Simulation summary

Compound & System & Method & Remark & Result \\
\hline
tetragonal P42/nmc HfO$_2$ with Gd substituting 12.5% of the cation sites and charge-compensating vacancies on 3.12% of the O sites & in-plane lattice fixed to the polar phase's (001) plane at -2% biaxial strain, most stable orientation of this phase, one Hf$_{28}$Gd$_4$O$_{62}$ special quasirandom structure & r2SCAN+rVV10 & the tetragonal cell is distorted, and is tetragonal only on average & mean Bader charge of Gd 2.21 e; mean Bader charge of Hf 2.73 e; mean Bader charge of O -1.37 e \\
nonpolar orthorhombic Pbcn HfO$_2$ co-doped with 3.12% Gd on the cation sublattice and 1.56% F on the anion sublattice & stress-free, Hf$_{31}$GdO$_{63}$F SQS supercell, one configuration & r2SCAN+rVV10 & - & mean Bader charge of Gd 2.24 e; mean Bader charge of Hf 2.74 e; mean Bader charge of O -1.37 e; mean Bader charge of F -0.82 e \\
Hf$_{0.5}$Zr$_{0.5}$O$_2$ (polar orthorhombic, Pca2_1) co-doped with Gd on 3.12% and Ga on 3.12% of cation sites, with charge-compensating vacancies on 1.56% of the O sublattice & stress-free, Hf$_{15}$Zr$_{15}$GdGaO$_{63}$ SQS supercell, one configuration & r2SCAN+rVV10 & - & mean Bader charge of Gd 2.21 e; mean Bader charge of Hf 2.73 e; mean Bader charge of Zr 2.68 e; mean Bader charge of Ga 1.99 e; mean Bader charge of O -1.36 e \\
tetragonal P42/nmc ZrO$_2$ with Gd substituting 12.5% of the cation sites and charge-compensating vacancies on 3.12% of the O sites & in-plane lattice fixed to the polar phase's (001) plane at -2% biaxial strain, most stable orientation of this phase, one Zr$_{28}$Gd$_4$O$_{62}$ special quasirandom structure & r2SCAN+rVV10 & - & mean Bader charge of Gd 2.22 e; mean Bader charge of Zr 2.69 e; mean Bader charge of O -1.36 e \\
Gd-doped polar orthorhombic ZrO$_2$ (Pca2₁) with Gd on 6.25% of cation sites and charge-compensating vacancies on 1.56% of O sites & (001) thin film under 0% biaxial strain, one quasirandom Zr$_{30}$Gd$_2$O$_{63}$ supercell & r2SCAN+rVV10 & - & mean Bader charge of Gd 2.21 e; mean Bader charge of Zr 2.69 e; mean Bader charge of O -1.35 e \\
tetragonal P42/nmc Hf$_{0.25}$Zr$_{0.75}$O$_2$ with Gd substituting 12.5% of the cation sites and charge-compensating vacancies on 3.12% of the O sites & stress-free, Zr$_{21}$Hf$_7$Gd$_4$O$_{62}$ SQS supercell, one configuration & r2SCAN+rVV10 & the tetragonal cell is distorted, and is tetragonal only on average & mean Bader charge of Gd 2.22 e; mean Bader charge of Zr 2.69 e; mean Bader charge of Hf 2.73 e; mean Bader charge of O -1.36 e \\
polar orthorhombic (Pca21) HfO2 with Gd on 6.25% of the cation sites, Ce on 3.12% of the cation sites and compensating vacancies on 1.56% of the O sites & stress-free, one quasi-random Hf29Gd2CeO63 cell & r2SCAN+rVV10 & - & mean Bader charge of Gd 2.21 e; mean Bader charge of Hf 2.73 e; mean Bader charge of Ce 2.37 e; mean Bader charge of O -1.36 e \\
(Gd, Ta) co-doped monoclinic ZrO$_2$ (P21/c) with 6.25% Gd and 6.25% Ta on the cation sites & stress-free, Zr$_{28}$Gd$_2$Ta$_2$O$_{64}$ SQS supercell, one configuration & r2SCAN+rVV10 & - & mean Bader charge of Gd 2.20 e; mean Bader charge of Zr 2.68 e; mean Bader charge of Ta 3.03 e; mean Bader charge of O -1.34 e \\